Q: What does r2SCAN+rVV10 give for SiMe4 adsorbed on bare Al(111) (coverage 0.91 per nm², intact)?
A: The work function shift upon adsorption is -0.11 eV.

Q: What does rev-vdW-DF2 give for Ru(CH2CHCHCH2)(PhEt) adsorbed on Ru(0001) precovered with 1.3 PhEt per nm² (1.59 nm² cell, PhEt: ethylbenzene) (remark: an adsorbate's ring lies on the surface, and has nearly left its metal)?
A: The adsorbate-induced work function change is -0.41 eV.